Calculated properties

Au3In4Sn2 [P-3m1] by optPBE-vdW → density of states within about 0.4 eV of the Fermi level 0.356 states/eV per atom
orthorhombic As2PSbY4 [Cmmm, orthorhombic] by MS-B86bl → density of states within about 0.4 eV of the Fermi level 0.127 states/eV per atom
monoclinic Ga4Y3Zn4 [C2/m, monoclinic], neutral O interstitial, 33-atom simulation cell by DFT-LDA → density of states within about 0.4 eV of the Fermi level 0.263 states/eV per atom
tetragonal GeMg2PtSr [I4mm, tetragonal], neutral interstitial Pt, 25-atom simulation cell by optB86b-vdW → density of states within about 0.4 eV of the Fermi level 0.448 states/eV per atom
cubic GaHfMn4 [F-43m, cubic] by HSE06 hybrid DFT → density of states within about 0.4 eV of the Fermi level 0.353 states/eV per atom, spin polarisation near the Fermi level 10.83 %, largest spin moment on one atom 3.537 μB
tetragonal Ag4CaSr3 [P4/mmm, tetragonal], neutral Sr vacancy (site 1 of 3), 32-atom simulation cell by r2SCAN meta-GGA → density of states within about 0.4 eV of the Fermi level 0.675 states/eV per atom
hexagonal C2InSnY4 [P-6m2, hexagonal], substitutional Pb on the In site, on 1 of 4 sublattice sites by DFT-LDA → density of states within about 0.4 eV of the Fermi level 0.520 states/eV per atom
tetragonal Ir4Mg3Nb [P4/mmm, tetragonal], substitutional Pb on the Mg site (site 3 of 3), on 1 of 12 sublattice sites by GGA-PBEsol → density of states within about 0.4 eV of the Fermi level 0.201 states/eV per atom
Ca4AuGa3 [Pmm2], neutral Au-on-Ga antisite (site 2 of 3), 32-atom cell by HSE06 hybrid DFT → density of states within about 0.4 eV of the Fermi level 0.555 states/eV per atom
hexagonal Co3Si [P63/mmc, hexagonal], substitutional Re on the Co site, on 1 of 18 sublattice sites by GGA-PBEsol → density of states within about 0.4 eV of the Fermi level 1.272 states/eV per atom
tetragonal InPtRh2 [P4/mmm, tetragonal], neutral Pt vacancy, 32-atom simulation cell by WC → density of states within about 0.4 eV of the Fermi level 0.985 states/eV per atom
cubic SbU [Pm-3m, cubic], substitutional As on the Sb site, on 1 of 16 sublattice sites by GGA-PBEsol → density of states within about 0.4 eV of the Fermi level 2.465 states/eV per atom, spin polarisation near the Fermi level 77.24 %, net spin moment of the cell 44.7 μB, largest spin moment on one atom 2.337 μB